Computed values

According to PET-OMAD-S+D3(BJ) (machine-learned potential), Sc_Zr (site 1 of 2) in HfZr2TiSe8 (space group P3m1, trigonal) (1/8 substitution) has a ΔE_sub of 0.0 eV. At the MS-B86bl level, Pt_Zn in hexagonal ZnS (1/18 substitution) (remark: doubtful: it includes the strain energy of another functional's geometry) shows a ΔE_sub of 3.3 eV. At the r²SCAN+D3(BJ)-ATM level, Sb substituting for Te (site 3 of 4) in MgCd5S2Te4 (space group P3m1) (1 in 12) (remark: doubtful: it includes the strain energy of another functional's geometry) shows a ΔE_sub of 1.7 eV. At the DFT (r2SCAN) level, Zr substituting for Sc in Sc2Se (space group P63/mmc) (1 in 16) shows a ΔE_sub of 0.2 eV. According to DFT (PBEsol), Cd substituting for Tl in Li2Tl (space group Cmcm) (1 in 12) has a ΔE_sub of 0.2 eV. At the hybrid DFT (HSE06) level, Hg substituting for Al (next to 1 As and 3 P) in Al6P5As (space group C222) (1 in 24) (remark: doubtful: it includes the strain energy of another functional's geometry) shows a ΔE_sub of 3.0 eV. According to hybrid DFT (HSE06), Ba substituting for Sr in SrGa2Te4 (space group Cccm) (1 in 4) has a ΔE_sub of -0.4 eV. According to rev-vdW-DF2, Ag substituting for Pd (site 1 of 3) in La2Pd4As3P (space group P-4m2) (1 in 16) (remark: doubtful: it includes the strain energy of another functional's geometry) has a ΔE_sub of 0.9 eV.